DFT results

Calculations on a neutral arsenic monovacancy (VAs) (site 3 of 3) in trigonal ordered AlAs0.5Sb0.5 (space group P3m1) (48 atoms per supercell, pure elements as reference) with PBEsol+D3(BJ) (remark: doubtful: it includes the strain energy of another functional's geometry) yield a formation energy of 3.4 eV.
With PBEsol, we obtain for a neutral silicon monovacancy (VSi) (site 4 of 5) in hexagonal Si5C (space group P-6m2) (36-atom host supercell, Si-rich regime) a formation energy of 1.4 eV.
With PBE, we obtain for a neutral oxygen monovacancy (VO) (4-fold site) in tetragonal HfZr2TiO8 (space group P-42m) (24 atoms per supercell, pure elements as reference) a formation energy of 5.5 eV.
Calculations on a neutral oxygen monovacancy (VO) (site 3 of 4) in orthorhombic LaYHf2O7 (space group Imma) (44 atoms per supercell, pure elements as reference) with PBEsol yield a formation energy of 5.6 eV.